DFT results

According to HSE06-D3(BJ)//r2SCAN+rVV10, the reaction Si-H* + Ge2H6 → Si-GeH3* + GeH4 on H-passivated Si(100)-2×1 with each dimer atom bonded to one H (1.18 nm² supercell) (remark: r2SCAN+rVV10 missed its lab check on barriers) has an activation barrier (from the adsorbed state) of 2.45 eV and a transition-state energy (relative to the separated reactants) of 1.90 eV.